formula, space group, case, method, remark, ΔEf [eV]
MoNb3S7Se, R3m, "neutral S vacancy (site 1 of 7), 36-atom supercell, elemental reference states", HSE06 hybrid DFT, doubtful: it includes the strain energy of another functional's geometry, 3.3
HgCd4SSe4, Imm2, "neutral native Se interstitial, 30-atom supercell, elemental reference states", r²SCAN+rVV10, -, 1.4
LuYO3, R3c, "neutral Y antisite on the Lu site, 30-atom supercell, elemental reference states", r²SCAN+rVV10, -, 0.0
Pb6Se5Te, Pmmm, "neutral Pb vacancy (site 4 of 4), 24-atom supercell, elemental reference states", HSE06 hybrid DFT, doubtful: it includes the strain energy of another functional's geometry, 2.7
Pd7SnSb2, I4/mmm, "neutral Pd vacancy (10-fold site), 30-atom cell, from the pure elements", PET-MAD-S 1.6 (machine-learned potential), -, 1.1
Ga3BN2P2, P3m1, "neutral B vacancy, 32-atom supercell, elemental reference states", PET-MAD-S 1.6 (machine-learned potential), -, 3.5
La10Ge3As3, P31m, "neutral La vacancy (next to 3 As, 3 Ge and 8 La), 48-atom cell, from the pure elements", r²SCAN+SOC, doubtful: it includes the strain energy of another functional's geometry, 1.2
AlCu3Pt, R3m, "neutral Cu vacancy (next to 3 Al, 6 Cu and 3 Pt), 35-atom supercell, elemental reference states", r²SCAN+SOC, doubtful: it includes the strain energy of another functional's geometry, 1.0
Ge5Si9C2, Pmm2, "neutral Si vacancy (site 6 of 6), 32-atom supercell, elemental reference states", r2SCAN meta-GGA, -, 3.0
Sn5Ge10Si, P3m1, "neutral Ge vacancy (site 8 of 10), 48-atom cell, from the pure elements", HSE06 hybrid DFT, doubtful: it includes the strain energy of another functional's geometry, 1.8
RhPt3Al4, R3, "neutral Rh vacancy, 32-atom cell, from the pure elements", r2SCAN meta-GGA, -, 1.7
Na2CsP, Pmmn, "neutral H in an interstitial position, 32-atom supercell, elemental reference states", DFT-LDA, doubtful: it includes the strain energy of another functional's geometry, 0.0